With ωB97X-D3(BJ), we obtain for gaseous BMeCl2⁺ (doublet, cation of: dichloro(methyl)borane) a lowest integrated spin density on a single Cl atom (Hirshfeld partitioning) of 0.10 and a most positive spin population of an individual chlorine atom from Hirshfeld analysis of 0.25.